Calculated properties

According to PBEsol, LaNdAl2O2Se4 (Cm) has a mean distance from La to its 3 nearest neighbours of 2.426 Å and a mean distance from Nd to its 3 nearest neighbours of 2.407 Å.